Calculated properties

1. ordered Mg0.5Cd0.5S0.5Te0.375Se0.125 (I4/mmm): r2SCAN density 5.170 g/cm³, mean distance to the nearest neighbour 2.812 Å, lattice constant a 8.020 Å, lattice constant c 11.36 Å, mean distance from Se to its 6 nearest neighbours 2.776 Å, mean distance from Te to its 6 nearest neighbours 2.857 Å
2. ordered AgCl0.5I0.5 (I-42d): PBEsol density 5.367 g/cm³, mean distance to the nearest neighbour 2.624 Å, lattice constant a 6.110 Å, lattice constant c 12.53 Å, mean distance from I to its 4 nearest neighbours 2.769 Å
3. Sr3Zn6Ga3Pb2Ge (Fmm2): r2SCAN density 6.771 g/cm³, mean distance to the nearest neighbour 2.754 Å, lattice constant a 6.258 Å, lattice constant b 18.87 Å, lattice constant c 11.23 Å, mean distance from Ge to its 5 nearest neighbours 2.604 Å
4. ordered Zn0.375Cd0.625Se0.125Te0.875 (Pmm2): r2SCAN density 5.650 g/cm³, mean distance to the nearest neighbour 2.687 Å, lattice constant a 4.462 Å, lattice constant b 8.969 Å, lattice constant c 12.71 Å, mean distance from Zn to its 4 nearest neighbours 2.646 Å
5. ordered CuInSe1.5S0.5 (C2): r2SCAN density 5.484 g/cm³, mean distance to the nearest neighbour 2.395 Å, lattice constant a 12.88 Å, lattice constant b 5.729 Å, lattice constant c 5.734 Å, β of the conventional cell 116.4 °
6. C8Si4TaZr3 (P1): r2SCAN density 5.464 g/cm³, mean distance to the nearest neighbour 1.953 Å, lattice constant a 5.989 Å, lattice constant b 6.024 Å, lattice constant c 6.637 Å, mean distance from Ta to its 5 nearest neighbours 2.203 Å
7. Co8Mo (I4/mmm): PBEsol density 9.752 g/cm³, mean distance to the nearest neighbour 2.426 Å, mean distance from Mo to its 12 nearest neighbours 2.507 Å
8. La4Ni2PdPt (Pmm2): r2SCAN density 8.360 g/cm³, mean distance to the nearest neighbour 2.956 Å, lattice constant a 3.945 Å, lattice constant b 4.468 Å, lattice constant c 10.98 Å, mean distance from Pd to its 9 nearest neighbours 3.024 Å